First-principles data

- PtNiSi2 in Pmn21, (100) surface plane, 7.0 Å film: DFT (LDA) surface energy γ 2.14 J/m^2
- CdSe, (10-10) film, about 11 Å thick: DFT-r2SCAN ionization energy 5.85 eV